DFT results

Compound	Space group	Case	Method	Lowest optical-branch frequency at the BZ center (negative for an imaginary mode) [cm^-1]
Ag2 Au2 Ba1 Ca1	#164	at 4 GPa	HSE06 hybrid DFT	53.16